the gas-phase reaction Si(CH3)3(NHSi(CH3)3) + Si(NH2)(OSiH3)3 → Si(CH3)3(NHSi(OSiH3)3) + Si(CH3)3(NH2), second reactant: a molecular model of an amino group on oxide; surface modeled: silicon oxynitride
functional: ωB97M-V//ωB97X-D3(BJ)
remark: not checked against measurements
activation enthalpy at 298 K (from separated reactants, singlet path): 127.4 kJ/mol